First-principles data

MACE-MPA-0 (machine-learned potential) run on BaCdSe2 (space group R-3m, No. 166), under 6 GPa pressure finished: volume per atom = 26.8 Å³/atom
PBEsol run on Cd3In (space group Immm, No. 71), +0.8% axial strain in the [100] direction finished: maximum first-shell In–neighbour separation r_max = 3.231 angstrom, average Poisson strain = -0.226 %
rigid-ion Morse (force field) run on TiSiO4 (space group Pmma, No. 51), (001)-plane biaxial strain: +1.5% finished: E_strained − E_unstrained = 2.556 meV atom⁻¹, average in-plane normal stress (+ tensile, − compressive) = 1.363 GPa
PBE+D3(BJ) run on AlP3N4 (space group Imm2, No. 44) finished: volume per atom = 12.5 Å³/atom